{"compound": "a-InGaZnO4 cooled at a rate of 270 × 10¹² K/s", "system": "O atom (bonded to 2 In and 2 Zn; 3.92 Å from the defect) at interstitial H (charge +1; as a hydroxyl; nearest metals Ga at 2.4 Å, Zn at 2.6 Å, Ga at 2.6 Å, In at 2.7 Å and In at 2.7 Å)", "method": "LAK on r²SCAN geometries", "remark": "such values missed their lab check; a learned potential made the glass", "¹⁷O C_Q [MHz]": 4.38}